Calculated properties

Crystal & Symmetry & Case & Method & Electron band mass [m_e] \\
\hline
Li2BaAs2 & I4/mmm & - & r2SCAN+rVV10, without spin-orbit coupling & 0.42 \\
barium calcium tungstate & Fm-3m & carriers: both & HSE06 with spin-orbit coupling where it matters & 0.84 \\